Simulation summary

We ran mBEEF on a (010)-oriented monoclinic Ag2GeHgS3Te surface (space group Cm) (12.0 Å film) and found that its valence band maximum below the vacuum level is 6.08 eV.

We ran DFT-PBEsol on a (001)-oriented cubic AlAu4 surface (space group P2_13) (6.9 Å film) and found that its WF is 4.93 eV.

When In substituting for Ga (8-fold site) in Y3Ir2Ga9 (space group C2/m) (1 in 18) is calculated with DFT-PBEsol, the energy of substitution is 0.62 eV.

We ran DFT (LDA) on neutral zinc on the molybdenum site (ZnMo) in tetragonal MoPd6Zn (space group P4/mmm) (32-atom cell) and found that its DOS within ~0.4 eV of E_F is 0.712 states/eV per atom.